HSE06-D3(BJ)//r²SCAN+rVV10 run on bare anatase TiO2(101), reaction Ti(OiPr)4 → Ti(OiPr)3* + OiPr* (dissociative adsorption), 1.16 nm² cell (remark: r2SCAN+rVV10 missed its lab check on barriers; a higher saddle may lie on the way; crowded by its periodic images; the saddle covers only a later part of the step) finished: Ea from the adsorbed state = 0.01 eV, ETS − E(separated reactants) = -2.74 eV, overall reaction barrier, maximum energy rise from any state to a subsequent state = 0.01 eV
HSE06 ΔSCF on r²SCAN+rVV10 geometries run on hydroxylated m-HfO₂(1̄11) with 2.3 terminal OH, 2.3 bridging OH and 2.3 H₂O per nm², O atom (in C5H7O2; bonded to C; accepting 3 H bonds from O) of reacted acetylacetone (enol) (split into C5H7O2 (on Hf) and H (on O)), adsorbed at an areal density of 0.76/nm² (remark: its lab check passed, but had no case like this; other products may be lower) finished: O 1s core-level binding energy (CLBE, from the surface's pre-adsorption vacuum level, aligned to one measured peak) = 536.16 eV, XPS chemical shift of O 1s from the substrate component = 1.44 eV